Calculated properties

Compound  Space group  System  Theory  out-of-plane strain ε⊥ for the (0001) orientation [%]
NbMoN2  No. 187  (0001) plane strained biaxially by +2%  PBEsol  -1.267
Au3In2  P-3m1  +2% biaxial strain in the (0001) plane  PBE  -1.329
TaMoS3Se  No. 156  (0001) plane strained biaxially by +0.8%  rev-vdW-DF2  -0.341
ScInO3  No. 148  (0001) plane strained biaxially by +0.5%  PBEsol  -0.404
YSc3Al3N7  R3m  +1.2% biaxial strain in the (0001) plane  PBEsol  -0.474
KCaCO3F  No. 187  (0001) plane strained biaxially by -1.2%  PBEsol  0.611
ordered Cd0.8Hg0.2Se  No. 156  (0001) plane strained biaxially by -1.2%  r2SCAN  1.095
ordered Ba0.5Ca0.5F2  No. 166  (0001) plane strained biaxially by -1%  PBE  0.915